DFT results

r²SCAN, quasi-harmonic to first order gives Zr3B4C (R-3m) a direction-averaged linear expansion coefficient αL(300 K) computed with the r2SCAN functional of 5.3 ppm/°C, an average linear thermal expansion coefficient from 300 to 1000 K calculated with r2SCAN of 6.8 ppm/°C, an average Grüneisen parameter at room temperature (r2SCAN) of 1.42 and an αV BT (300 K, r²SCAN) of 3.65 MPa/K.